Computed values

When tetragonal Ca2IrAgN (space group P4/mmm) is calculated with LAK, the density of states within about 0.4 eV of the Fermi level is 0.362 states/eV per atom.
When rhombohedral Sc2PbHfO6 (space group R3) is calculated with PBEsol, the shear modulus (Hill average) is 62.66 GPa, the Young's modulus (Hill average) is 165.2 GPa, the elastic constant C11 is 270.6 GPa, the elastic constant C12 is 138.6 GPa and the elastic constant C13 is 94.21 GPa.